Within r²SCAN+U, Cu2YBa2F11 (P32) is found to have a formation enthalpy of -3.4 eV atom⁻¹.

Sr2ScRhO5 (Cmc21) was studied in r²SCAN, where its bulk elastic modulus equals 98 GPa.